First-principles data

Crystal, Symmetry, Method, Result
tetragonal Sr4H4BrCl3, I4mm, PBEsol, static dielectric constant κ 9.1
tetragonal Ga3P2As, I-4m2, PBEsol+D3, calculated E_gap 1.39 eV
tetragonal GeSi5, I-4m2, HSE06@PBE, calculated smallest valence-to-conduction band gap at the same k-point 1.158 eV
CaF2-type cobalt disilicide, -, LDA, electronic density of states near the Fermi level (within about 0.4 eV) 0.328 states/eV per atom